First-principles data

formula  space group  method  minimum distance from Te to its nearest neighbors [Å]  distance from Te to its farthest first-shell neighbor [Å]
Cd₂Hg₂SeS₂Te  Pm, No. 6  DFT (r2SCAN)  2.788  2.840
Sc₄SbTe₄  C2/m, No. 12  DFT (r2SCAN)  2.902  2.975
InGaSTe₂  Cc, No. 9  DFT (r2SCAN)  2.651  2.860
AlGaTe3  Cc  hybrid DFT (HSE06)  2.552  2.686
alpha-arsenic telluride  -  HSE06+D3  2.624  3.277
Cu₂Al₂SeSTe₂  C2, No. 5  DFT (r2SCAN)  2.564  2.599
Au₂Ga₂Te₃Se  C2, No. 5  DFT (r2SCAN)  2.644  2.729
Ag₂Ga₂S₃Te  C2, No. 5  hybrid DFT (HSE06)  2.592  2.780
CoTe₅  P2/m, No. 10  DFT-PBEsol  2.522  3.241
V₂MoTe₆  C2/m, No. 12  r2SCAN+D3(BJ)  2.542  2.823
RuAsTe  P2₁/c, No. 14  hybrid DFT (HSE06)  2.648  2.678